1. Sc₄C₃ [#220], Te at the Sc position (Te_Sc), 1 in 16: GGA-PBEsol substitution energy 4.2 eV
2. hexagonal perovskite Ba₅Ta₄O₁₅, In at the Ta position (In_Ta) (3-fold site), 1 in 4: r2SCAN+rVV10 substitution energy 9.3 eV
3. TaPd [#129], Pb at the Pd position (Pb_Pd), 1 in 16: r2SCAN meta-GGA substitution energy 2.2 eV
4. Sr₃TaAl₂O₉ [#164], Si at the Al position (Si_Al), 1 in 6: GGA-PBEsol substitution energy -1.2 eV
5. 1T-niobium(IV) sulfide, Sb at the Nb position (Sb_Nb), 1 in 9: PET-OMat-S (machine-learned potential) (remark: doubtful: it includes the strain energy of another functional's geometry) substitution energy 2.7 eV
6. Y₅Hf₃As₈ [#166], Sb at the As position (Sb_As) (next to 3 Hf and 3 Y), 1 in 16: r2SCAN meta-GGA substitution energy 1.2 eV
7. stibnite diantimony trisulfide, Ta at the Sb position (Ta_Sb) (5-fold site), 1 in 16: MACE-MPA-0 (machine-learned potential) (remark: doubtful: it includes the strain energy of another functional's geometry) substitution energy -1.0 eV
8. TiW₃ [#166], Re at the W position (Re_W), 1 in 24: vdW-DF3-opt2 (remark: doubtful: it includes the strain energy of another functional's geometry) substitution energy -0.5 eV
9. Hf₃Te₂ [#139], Cu at the Hf position (Cu_Hf) (13-fold site), 1 in 15: vdW-DF3-opt2 substitution energy 1.4 eV
10. ThPt4Ge12 [Im-3], Au substituting for Pt, 1 in 8: MACE-MPA-0 (machine-learned potential) substitution energy 1.4 eV
11. Nb2WCo9 [P4/mmm], Ta substituting for Nb, 1 in 8: r2SCAN meta-GGA substitution energy -0.3 eV
12. Sn₃Si₅Ge₈ [#6], Ga at the Si position (Ga_Si) (site 3 of 5), 1 in 10: SG4 (remark: doubtful: it includes the strain energy of another functional's geometry) substitution energy -0.2 eV
13. cubic calcium difluoride, W at the Ca position (W_Ca), 1 in 8: vdW-DF2 (remark: doubtful: it includes the strain energy of another functional's geometry) substitution energy 10.8 eV
14. La3BiO6 [R-3], P substituting for O (site 2 of 2), 1 in 24: MACE-MPA-0 (machine-learned potential) substitution energy 4.9 eV
15. Cd2GeAs4 [Pnma], Au substituting for Cd, 1 in 8: r2SCAN+rVV10 (remark: doubtful: it includes the strain energy of another functional's geometry) substitution energy 0.7 eV
16. CuCoGaO4 [Imma], Ge substituting for Co, 1 in 4: GGA-PBEsol (remark: not the ground state; doubtful) substitution energy -2.2 eV